formula & symmetry & case & theory & remark & isotropic hfcc for ¹⁹⁵Pt [MHz] \\
\hline
MgO & Fm-3m & Pt on Mg's site, charge -1, spin 1/2, about D4h symmetry, nucleus: Pt with 6 O at 2.24 to 2.45 Å, part of the defect and with the most spin & PBEsol on HSE06 geometries & transition-metal guests' couplings missed their lab check; much of the isotropic part may be the PAW potential's error; the orbital term is left out, and may be large & -1939 \\